Task: estimate the HISS result for a Rh dopant on an In site ($\mathrm{Rh_{In}}$) in bixbyite diindium trioxide (space group Ia$\bar{3}$) (6-fold O-coordinated In site, mean distance 2.18 Å, total magnetic moment 2 μB for q = +2 and 1 μB for q = +1).
Answer: mass-weighted displacement ΔQ between the charge states (+2/+1) 2.15 amu^½ Å and largest displacement of an atom between the charge states (+2/+1) 0.18 Å

Task: estimate the HSE result for a Tc dopant on a Ti site ($\mathrm{Tc_{Ti}}$) in rutile (titanium(IV) oxide) (total magnetic moment 3 μB for q = 0 and 2 μB for q = -1) (remark: depends on the cell's size).
Answer: mass-weighted displacement ΔQ between the charge states (0/-1) 2.31 amu^½ Å and largest displacement of an atom between the charge states (0/-1) 0.16 Å

Task: estimate the r²SCAN result for the C–H complex ($\mathrm{C_{O}}$–$\mathrm{H_{i}}$) in hafnium zirconate (space group Pc) (at an O site coordinated by 2 Hf and 2 Zr (mean distance 2.19 Å), magnetic moment 1 μB in charge state -2 and 0 μB in charge state -3, metastable configuration in charge state -2) (remark: one charge is never the lowest (negative U)).
Answer: mass-weighted displacement ΔQ between the charge states (-2/-3) 2.32 amu^½ Å and largest displacement of an atom between the charge states (-2/-3) 0.11 Å

Task: estimate the HISS result for Pt on Zn's site in wurtzite ZnO (space group P63mc) (net spin 2 μB at charge +2 and 1 μB at charge +1) (remark: the spin is unsure).
Answer: mass-weighted displacement ΔQ between the charge states (+2/+1) 4.83 amu^½ Å and largest displacement of an atom between the charge states (+2/+1) 0.24 Å

Q: What does HSE give for vanadium (V, which isn't a vacancy) on Al's site in wurtzite AlN (space group P63mc) (net spin 2 μB at charge 0 and 3 μB at charge -1)?
A: The mass-weighted displacement ΔQ between the charge states (0/-1) is 0.89 amu^½ Å and the largest displacement of an atom between the charge states (0/-1) is 0.10 Å.

Task: estimate the r²SCAN result for Cr on In's site in zinc-blende InP (space group F-43m) (net spin 3 μB at charge 0 and 4 μB at charge -1).
Answer: mass-weighted displacement ΔQ between the charge states (0/-1) 2.61 amu^½ Å and largest displacement of an atom between the charge states (0/-1) 0.12 Å

Task: estimate the DD-r2SCAN result for an Os dopant on a Ge site ($\mathrm{Os_{Ge}}$) in tetragonal germanium(IV) oxide (total magnetic moment 2 μB for q = 0 and 1 μB for q = -1).
Answer: mass-weighted displacement ΔQ between the charge states (0/-1) 0.80 amu^½ Å and largest displacement of an atom between the charge states (0/-1) 0.05 Å

Task: estimate the HSE result for interstitial oxygen near the interface between amorphous HfO$_{2}$ and the underlying amorphous InGaZnO$_{4}$ (1.1 Å into the amorphous HfO2 from interface 2, bonded to 1 Hf + 1 O + 1 Zn at charge +2, bonded to 3 Hf at charge -2) (remark: one site in one model; one charge is only metastable; this method missed its lab check; includes rebonding).
Answer: mass-weighted displacement ΔQ between the charge states (0/-1) 7.1 amu^½ Å